Simulation summary

EV93 run on Zn3Al2S5Se [R3], -0.5% biaxial strain in the (0001) plane finished: average high-frequency dielectric constant = 5.034, static refractive index n(0) averaged over directions = 2.244, birefringence Δn (ne − no) = 0.019